First-principles data

PBEsol+D3(BJ) run on Au3In3S3TeSe2 [Cm] finished: density of states within about 0.4 eV of the Fermi level = 0.270 states/eV per atom
HSEsol run on Al₂Si₂O₇, film, in (010) orientation,, film thickness ~12 Å, plane indexed on the ordered lattice finished: ionization potential = 8.8 eV
SG4 run on Pb2Sn4CdHgTe8 [Fmmm] finished: calculated band gap = 0.0 eV
PBEsol+D3 run on ordered In₀.₂Ga₀.₈As₀.₈Sb₀.₂ (010) [Imm2], 8.3-Å-thick slab (remark: doubtful: it includes the strain energy of another functional's geometry) finished: surface energy = 0.8 J/m²